First-principles data

zb-Al0.67Sc0.33N supercell whose cation sublattice is 8.33% titanium and whose anion sublattice is 8.33% carbon, no applied stress, one SQS realization with cell contents Al28Sc16Ti4C4N44 by r²SCAN+rVV10 (remark: not checked against measurements) -> energy relative to the wurtzite phase 129.5 meV per formula unit